First-principles data

[DFT-r2SCAN] FrLuTe2 (space group P63/mmc): atomic volume = 39.2 Å^3/atom
[DFT-r2SCAN] Li2ZrCl6 (space group R-3): directional harmonic mean hole mass ⟨1/m_h*⟩⁻¹ = 1.827 mₑ
[AM05+SOC] Heusler-type Mn3Si, -1.2% uniaxial strain along [001] (remark: doubtful): density of states N(E) averaged over approximately E_F ± 0.2 eV = 1.052 states/eV per atom, largest on-site spin moment = 2.163 μB, maximum on-site orbital magnetic moment (absolute value) = 0.014 μB; vs measured: unstrained Mn3Si (D0_3, Fm-3m): ordered moment 1.72 μB (for Mn, 4.2 K, C site)
[AFQMC] Be2Si2P3Sb (space group C2, No. 5): cohesive energy = 4.031 eV per atom